Simulation summary

| Crystal | Space group | Case | Theory | Ionization potential (IP) [eV] |
|---|---|---|---|---|
| anatase hafnia (100) | - | 8.0 Å thick | r²SCAN | 7.00 |
| GeSiO4 | Cmmm | (100) surface, 9.2 Å film | LDA | 8.10 |